HSE06-D3//r2SCAN+rVV10 gives SiH4 adsorbed on α-cristobalite SiO2(101) with 4.9 Si-H per nm² (coverage 0.61 per nm², intact) (remark: not checked against measurements) an adsorption energy, defined as E(adsorbate/surface) − E(surface) − E(free adsorbate) of -0.24 eV.
optB88-vdW//rev-vdW-DF2 predicts that the reaction Ni(iPr-amd)2* → Ni(iPr-amd)* + iPr-amd* on Ni-terminated δ-Ni2Si(100) (axes b < a < c) (iPr-amd: N,N'-diisopropylacetamidinate) (remark: this method puts whole depositions too far uphill) has a reaction energy with each species adsorbed separately of -1.70 eV.